HSE06 hybrid DFT run on Ti3W2Zn (110) surface (space group P4/mmm), 9.0 Å thick finished: near-Fermi-level density of states (DOS, window half-width ≈ 0.2 eV) = 0.864 states/eV per atom
DFT-LDA run on BaSr2FeO5 (space group Immm) finished: near-Fermi-level density of states (DOS, window half-width ≈ 0.2 eV) = 0.447 states/eV per atom, near-E_F spin polarization = -88.07 %, maximum atom-resolved spin moment = 2.375 μB
r2SCAN meta-GGA run on TiCo5Al4 (101) surface (space group P4/mmm), 8.4 Å thick (remark: doubtful) finished: near-Fermi-level density of states (DOS, window half-width ≈ 0.2 eV) = 0.456 states/eV per atom, near-E_F spin polarization = 21.44 %, maximum atom-resolved spin moment = 1.784 μB
r2SCAN meta-GGA run on MoFe2Al (110) surface (space group Fm-3m), 4.1 Å thick (remark: not the ground state; doubtful) finished: near-Fermi-level density of states (DOS, window half-width ≈ 0.2 eV) = 0.822 states/eV per atom, near-E_F spin polarization = -55.82 %, maximum atom-resolved spin moment = 2.009 μB
DFT (PBEsol) run on CeNiZn (10-10) surface (space group P-62m), 17.8 Å thick finished: near-Fermi-level density of states (DOS, window half-width ≈ 0.2 eV) = 1.837 states/eV per atom, near-E_F spin polarization = 27.64 %, maximum atom-resolved spin moment = 0.745 μB
HISS+SOC run on 4Hb-tantalum(IV) sulfide, two-dimensional (2D) nanosheet, 1 ML finished: near-Fermi-level density of states (DOS, window half-width ≈ 0.2 eV) = 0.396 states/eV per atom
BEEF-vdW run on tetragonal GeP (space group I4mm), (110) surface, 7.5 Å film finished: near-Fermi-level density of states (DOS, window half-width ≈ 0.2 eV) = 0.419 states/eV per atom
r2SCAN+rVV10 run on Co8Pt3 (space group C2/m), (100) surface, 3.9 Å film finished: near-Fermi-level density of states (DOS, window half-width ≈ 0.2 eV) = 0.864 states/eV per atom, near-E_F spin polarization = -62.83 %, maximum atom-resolved spin moment = 2.171 μB
rev-vdW-DF2 run on Rh2InSn (space group I4/mmm), (100) surface, 8.7 Å film finished: near-Fermi-level density of states (DOS, window half-width ≈ 0.2 eV) = 0.570 states/eV per atom
HSE06 hybrid DFT run on Fe2Pt3Ni (space group P4/mmm), (110) surface, 7.6 Å film finished: near-Fermi-level density of states (DOS, window half-width ≈ 0.2 eV) = 0.373 states/eV per atom, near-E_F spin polarization = -32.62 %, maximum atom-resolved spin moment = 3.604 μB
DFT-LDA run on Pd4Au4Bi, film with its surfaces parallel to the (100) planes, thickness ≈ 9 Å, indices referred to the ordered cell finished: near-Fermi-level density of states (DOS, window half-width ≈ 0.2 eV) = 0.504 states/eV per atom
optB88-vdW run on TaTi2C3 (space group P-3m1) finished: near-Fermi-level density of states (DOS, window half-width ≈ 0.2 eV) = 0.260 states/eV per atom
HSE06 hybrid DFT run on Ti2NiAs (010) surface (space group P2_1/m), 7.1 Å thick finished: near-Fermi-level density of states (DOS, window half-width ≈ 0.2 eV) = 0.585 states/eV per atom
r2SCAN+SOC run on Po (space group Pm-3m), (001) surface, 9.9 Å film finished: near-Fermi-level density of states (DOS, window half-width ≈ 0.2 eV) = 0.724 states/eV per atom
DFT (PBEsol) run on Ti2NiZn5 (space group I4/mmm) finished: near-Fermi-level density of states (DOS, window half-width ≈ 0.2 eV) = 0.671 states/eV per atom, shear modulus (VRH average) = 50.99 GPa, Hill-averaged Young's modulus = 134.9 GPa, elastic constant C11 = 177.0 GPa, elastic constant C12 = 87.89 GPa, elastic constant C13 = 113.0 GPa
DFT-LDA run on Sr5Mg, film with its surfaces parallel to the (10-10) planes, approximately 12 Å in thickness, {11-20}-oriented with respect to the parent hexagonal axes (remark: doubtful) finished: near-Fermi-level density of states (DOS, window half-width ≈ 0.2 eV) = 0.607 states/eV per atom